Calculated properties

Compound & Space group & Case & Functional & Remark & EA [eV] \\
\hline
HgCd$_4$S$_3$Te$_2$ & Cm, #8 & (010) surface, 4.3 Å film & BLYP & - & 3.07 \\
potassium hexabromoosmate (K$_2$OsBr$_6$) & C2/m, #12 & (001) surface, 11.9 Å film & HSE06 hybrid DFT & - & 4.64 \\
Zn$_3$Hg$_2$S$_4$Se & Cm, #8 & (010) surface, 5.9 Å film & DFT (PBEsol) & - & 4.21 \\
BiMgS$_2$Br & - & (100) thin film, about 13 Å thick (on the ordered crystal's own axes), with Sb for the outermost Bi & r2SCAN meta-GGA & - & 4.44 \\
Zn$_2$BeMgO$_4$ & I$\bar{4}$2m, #121 & (100) surface, 4.4 Å film & HSE06 hybrid DFT & - & 4.83 \\
BaS3 & Aea2 & (100) surface, 13.7 Å film & DFT-LDA & - & 3.46 \\
AgP$_2$VS$_6$ & - & substitutional zinc impurity at the phosphorus site ($\mathrm{Zn_{P}}$) in a sheet, 1 in 4 & HSE06 hybrid DFT & not the ground state & 5.73 \\
Bi$_2$SSe$_2$ & Pnma, #62 & (001) surface, 11.2 Å film & HSEsol & - & 4.19 \\
Sn$_2$Pb$_3$Se$_2$Te$_3$ & R3m, #160 & (11$\bar{2}$0) surface, 8.8 Å film & DFT (PBEsol) & - & 3.94 \\
NbLaNaKO$_5$ & P4/nmm, #129 & (100) surface, 11.5 Å film & DFT (PBEsol) & - & 1.21 \\
Bi$_2$AgSe$_3$Cl & P2$_1$/m, #11 & (010) surface, 4.1 Å film & HISS & - & 3.79 \\
Ga$_2$Si$_2$O$_7$ & P2$_1$/c, #14 & (010) surface, 14.1 Å film & BEEF-vdW & - & 5.19 \\
Bi2O2ClBr & P4mm & sheet, 2 layers & r2SCAN+D3(BJ) & doubtful & 4.68 \\
LiRbSe & P4/nmm, #129 & (100) surface, 16.0 Å film & vdW-DF-C09 & - & 1.54 \\
Al$_3$In$_2$As$_5$ & Cm, #8 & (010) surface, 4.1 Å film & DFT (PBEsol) & - & 3.72 \\
Th2N2Se & P-3m1 & (11-20) surface, 4.0 Å film & HSE06 hybrid DFT & - & 2.28 \\
CaCuSb & P63/mmc & (11-20) surface, 8.8 Å film & DFT (PBEsol) & - & 3.23 \\
Ga$_2$In$_2$BAs$_5$ & Cm, #8 & (010) surface, 7.9 Å film & HSE06 hybrid DFT & - & 3.88 \\
Y$_2$CF$_2$ & - & (11$\bar{2}$0) thin film, about 7 Å thick (on the ordered crystal's own axes), with Lu for the outermost Y & r2SCAN meta-GGA & - & 1.89 \\
TbBa$_2$SbO$_6$ & Fm$\bar{3}$m, #225 & (110) surface, 6.0 Å film & r2SCAN meta-GGA & - & 2.84 \\
NiSn$_2$F$_6$ & - & isolated sheet & LDA+U & - & 4.21 \\
TaRb$_3$Se$_2$Po$_2$ & Fmm2, #42 & (110) surface, 17.0 Å film & DFT-LDA & - & 3.39 \\
TeSe$_2$ & R$\bar{3}$m, #166 & isolated sheet, 5 layers & HISS & - & 5.19 \\
Nb2O2F3 & C2/c & (001) surface, 10.7 Å film & r2SCAN+rVV10 & - & 3.70 \\